Simulation summary

MEAM (force field) predicts that a (010)-oriented Fe₅Co surface in Cmmm, orthorhombic (6.0 Å thick) has a surface energy of 2.31 J/m².

r2SCAN gives a (100)-oriented TaMo surface in Cmmm, orthorhombic (6.5 Å thick) a density of states at the Fermi level of 1.475 states/eV per atom.